First-principles data

Q: What does PBEsol give for BeCdSe2 in Cm?
A: The directionally averaged hole effective mass (harmonic mean) is 0.314 m_0, the shear modulus (VRH average) is 27.85 GPa, the VRH Young's modulus is 72.81 GPa, the ν_VRH is 0.307 and the longitudinal wave velocity of the polycrystalline aggregate is 4.334 km s⁻¹.

Task: estimate the optPBE-vdW result for Co3Al in Fm-3m, #225.
Answer: lowest ω_opt(Γ) (< 0 if imaginary) 226.3 1/cm

Q: What does r2SCAN give for NaHgSbSe4 in I-4, #82?
A: The effective mass of electrons is 0.35 m_0.

Task: estimate the PBEsol result for Ba2CuO3 in Immm, #71 (-1.5% biaxial strain in the (001) plane) (remark: without LO-TO splitting).
Answer: top zone-centre optical mode 450 1/cm

Task: estimate the rVV10 result for SnTe in Pnma (at 3 GPa).
Answer: N(E) within ~0.2 eV of EF 0.041 states/eV per atom

Q: What does MACE-MPA-0 (machine-learned potential) give for Co9NiIr2 in P-62m, #189?
A: The polycrystalline shear wave velocity is 3.028 km s⁻¹ and the Debye temperature from elastic constants is 443.8 K.

Task: estimate the r2SCAN result for SrCu2S2 in P-3m1 (remark: without LO-TO splitting).
Answer: top zone-centre optical mode 305 1/cm

Task: estimate the HSE06 result for RbKO2 in C2/c, #15 (+1.5% uniaxial strain along [001]).
Answer: computed E_gap 3.66 eV

Q: What does MACE-MPA-0 (machine-learned potential) give for Ga4AlN4As in I-4m2, #119 (remark: doubtful: it relaxed to a cell whose proportions differ from the given one's by over 8%)?
A: The shear modulus (VRH average) is 50.75 GPa, the VRH Young's modulus is 131.0 GPa, the second-order elastic constant C11 is 194.0 GPa, the second-order elastic constant C12 is 35.30 GPa, the second-order elastic constant C13 is 81.76 GPa and the second-order elastic constant C33 is 152.3 GPa.

Q: What does r2SCAN give for Nb3Pd2 in I4/mmm, #139 (-3% biaxial strain in the (001) plane)?
A: The lowest ω_opt(Γ) (< 0 if imaginary) is 84.99 1/cm.

Task: estimate the PBEsol result for Mg6CdZnTe8 in P4/mmm (remark: doubtful).
Answer: N(E) within ~0.4 eV of EF 0.290 states/eV per atom

Task: estimate the TASK result for Li2Ta2SeS3 in P3m1, #156.
Answer: computed E_gap 1.09 eV

Q: What does PBEsol give for La2Zr2O5Te2 in I4/mmm, #139 (at 3 GPa)?
A: The mean atomic volume is 19.2 Å3/atom.

Task: estimate the r2SCAN result for HfSc2Cu3Al6 in C2/m.
Answer: mean atomic volume 16.0 Å3/atom

Q: What does BLYP give for Cs2MgI4 in I4/mmm, #139 (remark: without LO-TO splitting)?
A: The top zone-centre optical mode is 170 1/cm.

Q: What does r2SCAN give for AlBAs2 in P-4m2, #115 (+1% biaxial strain in the (001) plane)?
A: The computed min. direct gap is 0.989 eV.